a single Cu adatom on Re(0001) / r2SCAN+rVV10 / nearest-neighbour distance to Re at the saddle point for the most facile hop: 2.47 Å / zTS − z_top(clean) for the lowest-barrier hop: 2.03 Å / net Bader charge at the saddle point of the lowest-energy hopping path: 0.00 e / abs(ms) of the adatom from Hirshfeld partitioning, saddle point of the lowest-barrier hop: 0.00 Bohr magnetons